Computed values

Within r2SCAN, titanium dioxide-II (Pbcn) is found to have an elastic Debye temperature θ_D of 728.4 K. Measurements on TiO2 (rutile, P42/mnm) find a Debye temperature of 726 K.
Within PBEsol, LaLuO3 (P-3m1) is found to have an elastic Debye temperature θ_D of 273.9 K.
Within PBE, RbLi6BiO6 (R-3m) is found to have an elastic Debye temperature θ_D of 476.6 K.
Within MACE-MPA-0 (machine-learned potential), wurtzite cadmium oxide (P63mc) is found to have an elastic Debye temperature θ_D of 224.1 K. As measured, CdO (Fm-3m) has a Debye temperature of 450 K.